First-principles data

## amorphous HfO2 with 6.7 OH per nm², reaction O-H* + HfCpCl3 → O-Hf(C5H5)Cl2* + HCl (HfCpCl3 = trichloro(cyclopentadienyl)hafnium) at a full inhibitor layer of acetylacetone (enol) (bound by Hacac + OH* → C5H7O2* + H2O; 3.3 per nm²), less one molecule per cell,, 1.19 nm² cell, gas at 10 Pa
transition-state theory on rev-vdW-DF2//r²SCAN+rVV10 results
remark: not checked against measurements; from a constrained structure, not a true saddle; one patch of a glass that a learned potential made; the inhibitors move aside, over an unknown barrier; the true top may be higher; with estimated vibrations
log10 of the net rate per site in s⁻¹, ignoring competing reactions (150 °C): -10.9
log10 of the net rate per site in s⁻¹, ignoring competing reactions (250 °C): -9.4
log10 of the net rate per site in s⁻¹, ignoring competing reactions (350 °C): -8.3

## bare CoSi2(111), ending in a Si-Co-Si trilayer, MoCl5 adsorbed, 1.10 nm² cell
RPBE//r²SCAN+rVV10 results
remark: not checked against measurements; a lower, reacted state exists
molecular adsorption energy (negative if bound): -0.80 eV

## bare Cu(100), HfCl4 adsorbed on a full inhibitor layer of butanethiol (bound by BuSH → C4H9S* + ½ H2; 5.9 per nm²), less one molecule per cell,, 1.01 nm² cell
r²SCAN+rVV10 results
remark: not checked against measurements; the adsorbed precursor has a lower state, perhaps behind a barrier; the reference layer relaxed to a lower form
molecular adsorption energy (negative if bound): -0.44 eV

## clean Ru(0001), tetrakis(tert-butoxo)hafnium adsorbed on a full inhibitor layer of (dimethylamino)trimethylsilane (bound by SiMe3(NMe2) → SiC5H14N* + ½ H2; 1.9 per nm²), 1.57 nm² of surface per supercell
r²SCAN+rVV10 results
remark: not checked against measurements
molecular adsorption energy (negative if bound): -0.80 eV

## W(110), with half a layer of O in threefold hollows (2×1), bis(cyclopentadienyl)ruthenium adsorbed, 1.13 nm² cell
transition-state theory on r²SCAN+rVV10 results
remark: not checked against measurements
Arrhenius activation energy of molecular desorption (250 °C): 0.68 eV
log10 of the prefactor of molecular desorption in s⁻¹ (250 °C): 16.1
log10 of the rate constant of molecular desorption in s⁻¹ (150 °C): 7.9
log10 of the rate constant of molecular desorption in s⁻¹ (250 °C): 9.5
log10 of the rate constant of molecular desorption in s⁻¹ (350 °C): 10.5
log10 of the rate constant of molecular desorption in s⁻¹ (450 °C): 11.3

## non-crystalline SiO$_2$ with 4.1 surface OH groups per square nanometer, reaction O-H* + Al(iBu)3 → O-Al(iBu)2* + isobutane (Al(iBu)3 = triisobutylaluminium) at a full inhibitor layer of (dimethylamino)trimethylsilane (bound by SiMe3(NMe2) + H* → SiC3H9* + C2H7N; 2.8 per nm²), less one molecule per cell,, 1.45 nm² supercell, gas pressure 10 Pa
transition-state theory on ωB97M-V//r²SCAN+rVV10 results
remark: not checked against measurements; one patch of a glass that a learned potential made; the slab has a lower form; with estimated vibrations
Arrhenius activation energy of the reaction from the adsorbed state (250 °C): 0.76 eV
log10 of the rate constant of the reaction from the adsorbed state in s⁻¹ (250 °C): 5.7
log10 of the reverse rate constant in s⁻¹ (250 °C): -12.2
Arrhenius activation energy of desorption of the gaseous product (250 °C): 0.38 eV
log10 of the rate constant of desorption of the gaseous product in s⁻¹ (250 °C): 11.6
log10 of the reaction probability per collision (250 °C): -3.8

## pristine TiN(100), reaction Ru(cymene)(chd) → Ru(cymene)* + chd* (Ru(cymene)(chd) = (1,3-cyclohexadiene)(p-cymene)ruthenium) at a full inhibitor layer of acetylacetone (enol) (bound by Hacac → C5H7O2* + ½ H2; 3.4 per nm²), 1.78 nm² supercell, gas pressure 10 Pa
transition-state theory on optB88-vdW//r²SCAN+rVV10 results
remark: not checked against measurements; a surface atom is drawn up, over an unknown barrier; from a constrained structure, not a true saddle; its electronic state is in doubt; with estimated vibrations
log10 of the rate constant of the reaction from the adsorbed state in s⁻¹ (250 °C): -54.1

## clean Pt(111), reaction C4H7O* + H2 → butanal + H* at a full inhibitor layer of butanal (bound by butanal → C4H7O* + ½ H2; 5.4 per nm²), 1.67 nm² of surface per supercell
r²SCAN+rVV10 results
remark: an unconfirmed saddle
Bader charge of the reacting Pt atom at the transition state: 0.03 e
Bader charge of the reacting C atom at the transition state: 0.97 e

## hydroxylated monoclinic ZrO2(-111), with 4.5 bridging OH per nm², reaction O-H* + Ru(cymene)(chd) → O-Ru(chd)(cymene·H)* (Ru(cymene)(chd) = (1,3-cyclohexadiene)(p-cymene)ruthenium), 1.33 nm² cell, gas at 10 Pa
transition-state theory on ωB97M-V//r²SCAN+rVV10 results
remark: r2SCAN+rVV10 missed its lab check on sticking probabilities; a lower path may exist; the product can fall back, so it assumes a further step that takes 1 s; with estimated vibrations
log10 of the net rate per site in s⁻¹, ignoring competing reactions (150 °C): -18.0
log10 of the net rate per site in s⁻¹, ignoring competing reactions (250 °C): -17.2
log10 of the net rate per site in s⁻¹, ignoring competing reactions (350 °C): -16.9
log10 of the net rate per site in s⁻¹, ignoring competing reactions (450 °C): -16.6

## distorted cubic TaN(100), bare, reaction C2H3O2* → C2H3O* + O* at a full inhibitor layer of acetic acid (bound by AcOH → C2H3O2* + ½ H2; 5.2 per nm²), 1.54 nm² of surface per supercell
optB88-vdW//r²SCAN+rVV10 results
remark: r2SCAN+rVV10 missed its lab check on layers' densities and losses; a structure isn't fully relaxed; the ideal slab's distortion is peculiar to this cell
activation barrier: 2.02 eV

## model ruthenium native oxide, disordered RuO$_2$ on Ru(0001), OH density 3.8 per nm², reaction O-H* + Mo(NtBu)2(NMe2)2 → O-Mo(NtBu)2(NMe2)* + HNMe2 (Mo(NtBu)2(NMe2)2 = bis(tert-butylimido)bis(dimethylamido)molybdenum), 1.57 nm² of surface per supercell
r²SCAN+rVV10 results
remark: this method missed its lab check on barriers; a lower path may exist; one patch of a glass that a learned potential made
transition-state energy (relative to the separated reactants): -2.76 eV

## model native oxide of Mo: a-MoO$_3$, 4.1 OH nm⁻², reaction O-H* + HfCl4 → O-HfCl3* + HCl at a full inhibitor layer of ethanol (bound by EtOH + OH* → C2H5O* + H2O; 3.4 per nm²), 1.46 nm² of surface per supercell
rev-vdW-DF2//r²SCAN+rVV10 results
remark: not checked against measurements; a structure isn't fully relaxed; one patch of a glass that a learned potential made; the separated products may be too high
reaction energy (from the separated reactants to the separated products): 0.05 eV